First-principles data

Al₄PSb₂As (#25), under 8 GPa by PBEsol → lattice constant a 4.014 Å, lattice constant b 8.035 Å, lattice constant c 5.669 Å, density 4.153 g/cm³, mean distance to the nearest neighbour 2.406 Å, shortest distance from Al to its first shell of neighbours 2.334 Å